- substrate-free HfO2 film 6 cation layers thick, cut parallel to the (001) plane of the monoclinic P21/c crystal, with 2 NH3 taken up on each face per 26 Å² cell: r²SCAN on r²SCAN+rVV10 geometries (remark: not checked against measurements; sensitive to the arrangement of H) absolute value of the vacuum-level discontinuity across the film 0.00 eV
- bare W(110), O atom (in Cl2MoO; bonded to Mo, and to W of the surface) of the adsorbed product of the step MoO2Cl2 → MoOCl2* + O*, coverage 0.88 per nm²: r²SCAN+rVV10 (remark: the product may have lower forms) interatomic distance between bonded O and Mo atoms 1.92 Å, oxygen–tungsten bond distance to the surface 1.92 Å, height along the surface normal, measured from the adsorbate-free slab's topmost heavy atom 2.1 Å
- isolated neutral As–Kr atom pair, lowest electronic state found, the interaction energy over the bare nuclei's repulsion: scalar-relativistic r²SCAN (remark: not checked against measurements) screening function φ(0.3 Å) 0.135, screening function φ(0.35 Å) 0.106, screening function φ(0.4 Å) 0.0846, screening function φ(0.45 Å) 0.0678, screening function φ(0.5 Å) 0.0553, screening function φ(0.6 Å) 0.0378
- the gas-phase dissociative ionization e⁻ + Mo(cod)(CO)3 → Mo(cod)(CO)2 + CO⁺ + 2 e⁻, cod: 1,5-cyclooctadiene: r²SCAN-D4//ωB97X-D3(BJ) (remark: not checked against measurements) 0 K thermochemical limit for the reaction 16.06 eV
- the reaction CNC(CH2)NC* → CH2CNC* + CN* on Ru(0001) precovered with 3.9 N per nm², 1.02 nm² cell: r²SCAN+rVV10//rev-vdW-DF2 (remark: not checked against measurements; the layer rearranges into a higher form than its reference, and a lower one may exist; the search may have missed a lower arrangement of the layer) energy change of the surface reaction, each species adsorbed on its own 0.14 eV
- (0001)-oriented α-Al2O3 with its surface hydroxylated to 15.3 bridging OH per nm², C atom (in C2H6Si; bonded to 3 H and Si; one of 2 alike) of the adsorbed product of the step O-H* + O-SiMe2(NMe2)* → (O)2SiMe2* + HNMe2 (earlier: SiMe2(NMe2)2 binds at O-H and loses NMe2 as HNMe2), coverage 0.73 per nm²: PBEsol ΔSCF on r²SCAN+rVV10 geometries (remark: not checked against measurements; the product may have lower forms) carbon 1s core-level shift (CLS) vs. the C atom with 3 H and one Si as nearest neighbours in the free SiMe2(NMe2)2 molecule -1.46 eV
- a free-standing (111) film of 5 cation layers cut from cubic P-43m ZrO2, bare, held to its symmetry: r²SCAN+rVV10 (remark: not checked against measurements; keeps its phase only while its symmetry is held) average bond length in cation layer 1 from the surface with the higher vacuum level 2.182 Å, average bond length in cation layer 2 from the surface with the higher vacuum level 2.177 Å, average bond length in cation layer 3 from the surface with the higher vacuum level 2.181 Å, average bond length in cation layer 4 from the surface with the higher vacuum level 2.178 Å, average bond length in cation layer 5 from the surface with the higher vacuum level 2.180 Å
- vacuum-separated Hf0.5Zr0.5O2 (010) slab containing 6 cation planes and constructed from the non-centrosymmetric orthorhombic structure (space group Pca2_1), polar axis c, Hf and Zr in alternate planes, with 4 H2O taken up on each face per 27 Å² cell: r²SCAN+rVV10 (remark: not checked against measurements) ΔE vs. bulk m-phase (P21/c) and free H2O at 0 K -231.3 meV per cation, ΔE_bulk of the parent phase relative to the m-phase (P21/c) 38.7 meV per cation
- one added water molecule (whole or as two hydroxyls) in amorphous InGaZnO4 of low density (5.53 g/cm³), at a site beside a void where it rests at charge 0 as two hydroxyls, with O bonded to Ga at 1.97 Å, Zn at 2.01 Å, and O bonded to Ga at 1.90 Å, Ga at 1.91 Å, Fermi level at the conduction band minimum, against water vapour: HSE06 (remark: a learned potential made the glass; not checked against measurements, and a related check on crystals missed; without dispersion; one site in one model; includes a lasting rearrangement of the glass) formation energy of the defect in the 0 charge state -0.85 eV
- Si4O5N2 on Si(001), O atom (bonded to 2 Si at 1.64 Å with an angle of 176°; 1.0 Å from the defect's centre; 1.0 Å into the Si from the interface) at a Si vacancy (charge -2; 0.6 Å into the Si from the interface) in a stack: HSE06 ΔSCF (remark: atoms' shifts narrowly missed their lab check; one small model of the interface; atoms move off their sites; includes this model's interface dipole) O 1s chemical shift from the average binding energy in the bulk-like region of the amorphous Si4O5N2 in the absence of the defect -2.01 eV
- bimolecular step Ru(CH3CH(CH2)CH3)Cl(CO)3_ads + H_ads → RuCl(CO)3_ads + CH3CH(CH3)CH3_ads on the Al-terminated RuAl(100) slab: rev-vdW-DF2 length of the breaking Ru-C bond in the transition state 2.57 Å, length of the forming C-H bond in the transition state 1.79 Å, ν_imag of the transition state (magnitude, slab frozen) 847 cm⁻¹, Q_ads^TS (Bader, net) -2.46 e, ΔZPE‡ (forward) -0.05 eV
- regular Ga-O bond near the a-Al2O3/a-InGa3Zn2O8 interface, 0.9 Å into the amorphous InGa3Zn2O8 from interface 2, total charge 0, reaction: Ga-O + H2 → Ga-H + H-O: r2SCAN (remark: one path at one site in one model; not checked against measurements) EIS − E(site⁰) − E(H2, gas) 0.55 eV, apparent activation energy relative to the separated neutral site and gas-phase H2 1.51 eV, final-state energy, EFS, with the bare neutral site and H2 in the gas phase as the energy zero 1.22 eV
- amorphous Si3N4 with 4.3×10¹⁴ cm⁻² NH2 and 4.3×10¹⁴ cm⁻² NH, reaction Mo(CO)6 → MoC6O6(NH2)* (in which the surface's Si-N bond parts, with what it took from the surface in brackets) at a full inhibitor layer of methanesulfonic acid (bound by MeSO3H + NH2* → CH3SO3* + NH3; 3.4 per nm²), 1.16 nm² cell: ωB97M-V//r²SCAN+rVV10 (remark: not checked against measurements; an unconfirmed saddle; its edge-sharing tetrahedra may be unusually reactive; one patch of a glass that a learned potential made; the slab has a lower form) TS energy relative to separated reactants 1.84 eV, reaction barrier from the adsorbed state 2.57 eV, ETS(inhibited) − ETS(uninhibited), each at its best site 0.67 eV
- monoclinic gallium sesquioxide, substitutional Pd on the Ga site, in its lowest form at each charge: r2SCAN (remark: not checked against measurements) relaxation volume for q = -1, EF at the VBM 9.1 Å³, trace of the relaxation volume tensor for q = -1, EF at the CBM 1.9 Å³
- α-cristobalite SiO2(101) surface with 4.9 single silanol groups per nm², band of the torsion of CH3 bonded to C (one mode per cell) at the reacting site after the step O-H* + Mo(NtBu)2(NMe2)2 → O-Mo(NtBu)2(NMe2)* + HNMe2, 1.6 nm² cell: r²SCAN+rVV10 (remark: such values missed their lab check in r2SCAN+rVV10; the product may have lower forms) harmonic frequency ω 302 cm⁻¹, harmonic wavenumber with deuterium substituted for hydrogen 223 cm⁻¹
- ordered In0.75Al0.25As in P-43m, No. 215, Si interstitial, an ordered alloy: r²SCAN+rVV10 with HSE06 band edges (remark: a charge may not be stable; a lower state may be missing; the guest may have taken a host atom's site; spin-orbit coupling matters here, and is left out; an unsure finite-size correction) (+4/+2) level relative to the valence band maximum 0.18 eV, (+4/+2) level's depth below the conduction band minimum 0.85 eV
- isolated neutral Br–Sn atom pair, lowest electronic state found, spin-unrestricted: scalar-relativistic r²SCAN ⟨S^2⟩ at 1.3 Å separation 0.76, ⟨S^2⟩ at 1.4 Å separation 0.76, ⟨S^2⟩ at 1.5 Å separation 0.76, ⟨S^2⟩ at 1.6 Å separation 0.76, ⟨S^2⟩ at 1.8 Å separation 0.76, ⟨S^2⟩ at 2 Å separation 0.76
- dissociation of B(AsH3)⁺ into B⁺ and AsH3 in the gas phase: ωB97M-V//ωB97X-D3(BJ) (remark: not checked against measurements) D(0 K) 1.80 eV
- clean c-TaN(100) with a distorted structure, I atom (bonded to Ta of the surface) of reacted SiH2I2 (split into H2ISi (on Ta) and I (on Ta)), coverage 0.65 per nm²: PBEsol ΔSCF on r²SCAN+rVV10 geometries (remark: not checked against measurements; the thin slab distorts; the surface is metastable, as it has a lower form; the slab is probably too thin, so it may be 0.4 eV off; other products may be lower) ΔBE(I 3d5/2) vs. I bonded to Si in SiH2I2(g) (adsorbate-free surface work function Φ added) -3.65 eV
- full-Heusler YPd2Pb, r2SCAN structure: r²SCAN+SOC + Boltzmann transport with a constant mean free path (remark: the same calculation in r2SCAN missed its lab check; the lattice has imaginary phonons at 295 K in one or more functionals) ordinary low-field Hall coefficient RH at 295 K (negative for electrons) 3.22 ×10⁻¹⁰ m³/C
- first intermediate in the aqueous cleavage of the Si-N bond of Si(NH2)2-NH in the ring Si(NH2)2NH(SiH2NH) (a cluster model of silicon nitride) by HF2⁻, 3 further explicit waters, etchant at 1 mol/L, associative path; at this point: adduct: B3LYP-D4/C-PCM Si-N bond distance (bond to the leaving group) 1.752 Å, new Si–F bond length 1.715 Å, angle between the newly bound group and the leaving group at the reaction center 95 °
- SiF4 adsorbed on 4H-SiC(0001), with one OH on each top Si atom, coverage 1.02 per nm², intact: rev-vdW-DF2//r²SCAN+rVV10 (remark: not checked against measurements; an idealized termination) adsorbate binding energy Eb (more negative = stronger binding) -0.23 eV
- diamond cubic elemental silicon, defect pair of a vacancy and substitutional Al, net spin 2 μB at charge -1 and 1 μB at charge -2: HISS (remark: the spin is unsure; it has rearranged away from the named sites; one vibration describes it poorly; such values missed their lab check) Huang–Rhys S of the final charge state -1 after a vertical transition at the geometry of charge state -2 9.0, effective harmonic phonon energy of the q = -1 potential energy curve in the -1/-2 configuration coordinate diagram 18 meV, Huang–Rhys S of the final charge state -2 after a vertical transition at the geometry of charge state -1 14, effective harmonic phonon energy of the q = -2 potential energy curve in the -1/-2 configuration coordinate diagram 23 meV
- ZnEt2 adsorbed on bare anatase TiO2(101), coverage 0.52 per nm², intact: RPA+rSE@PBEsol//r²SCAN+rVV10 (remark: not checked against measurements; probably bound too strongly, as single excitations are large) adsorbate binding energy Eb (more negative = stronger binding) -1.32 eV